DD-PBE0 on HSE06 geometries run on 2H-aluminium nitride, Al antisite on the N site (AlN), charge +3, spin 1/2, about C1 symmetry, nucleus: N with 4 Al at 1.87 to 1.92 Å, 2.8 Å from the atom with the most spin (remark: this charge is never the stable one) finished: ¹⁴N isotropic hyperfine coupling constant = 21.0 MHz, ¹⁴N anisotropic hyperfine constant b (A∥ = a + 2b) = 2.87 MHz, ¹⁴N quadrupole coupling constant e²qQ/h = 0.37 MHz, spin density integrated over the atom's Voronoi cell = 0.059 electrons
r2SCAN on HSE06 geometries run on beta-trisilicon tetranitride, vacancy–H defect pair (V_{N}–H_{i}), charge +1, spin 1/2, on the N site with 3 Si at a mean 1.73 Å, about Cs symmetry, nucleus: N with 3 Si at 1.71 to 1.75 Å, 1.71 Å from the atom with the most spin, mean of 2 alike (remark: this charge is never the stable one; in a test radical the isotropic part was over 25% off the all-electron value) finished: ¹⁴N isotropic hyperfine coupling constant = 12.9 MHz, ¹⁴N anisotropic hyperfine constant b (A∥ = a + 2b) = 2.09 MHz